| compound | symmetry | theory | result |
|---|---|---|---|
| PaNiSn | Pnma, #62 | r²SCAN | formation energy -0.37 eV/atom |
| strontium peroxide | Pnma, #62 | HSE06 | calculated band gap 4.48 eV |
| Zn3Mo4S8Cl6 | P312, #149 | r2SCAN+rVV10 | density 4.06 g/cm³; energy above competing phases 27 meV/atom; cohesive energy 4.08 eV/atom |
| YSc2ZrN4 | R3m | r²SCAN | calculated band gap 0.00 eV |